According to r²SCAN, an O vacancy with added F near the interface of amorphous Al2O3 on amorphous SiO2 (1.2 Å into the amorphous Al2O3 from interface 1) (remark: one site in one model; a nearby site is lower; a lower state of another sort isn't counted; includes a wider rearrangement of the stack; a lower structure may be missing; not checked against measurements) has a binding energy (positive if bound) relative to interstitial F 5.1 Å into the amorphous Al2O3 (Fermi level at the VBM of amorphous Al2O3) of 1.78 eV.